First-principles data

Task: estimate the hybrid DFT (HSE06) result for substitutional mercury on the antimony site in monoclinic Sn$_2$InSbTe$_5$ (P2$_1$, monoclinic) (1 in 4).
Answer: theoretical widest gap near the Fermi level 0.856 eV and theoretical gap between filled and empty levels 0.000 eV

Task: estimate the DFT-PBEsol result for the neutral tellurium vacancy (site 3 of 6) in triclinic Sc$_2$Te$_3$ (P$\bar{1}$, triclinic) (40-atom cell).
Answer: theoretical widest gap near the Fermi level 0.238 eV and theoretical gap between filled and empty levels 0.000 eV